Calculations on C on B's site in zinc-blende BP [F-43m] (charge +1) with hybrid DFT (HSE06) yield a C self-force constant (same in all directions) of 20.9 eV/Å². Calculations on the point defect C_Al in zinc-blende AlAs (neutral, 1 unpaired electron) with DFT-PBEsol (remark: from a small supercell, whose images affect the defect strongly) yield a C self-force constant (same in all directions) of 9.0 eV/Å². Calculations on the point defect C_O in rutile GeO₂ (neutral) with DFT (r2SCAN) yield a smallest eigenvalue of the on-site force-constant matrix of C of 9.8 eV/Å², an on-site IFC of C (intermediate axis) of 22.4 eV/Å² and a largest eigenvalue of the on-site force-constant matrix of C of 35.7 eV/Å². Calculations on the point defect C_N in beta-Si₃N₄ [P6₃/m, No. 176] (2c (on the threefold axis) N site, neutral, 1 unpaired electron) with DFT (r2SCAN) yield a smallest eigenvalue of the on-site force-constant matrix of C of 8.4 eV/Å², an on-site IFC of C (intermediate axis) of 36.6 eV/Å² and a largest eigenvalue of the on-site force-constant matrix of C of 36.6 eV/Å².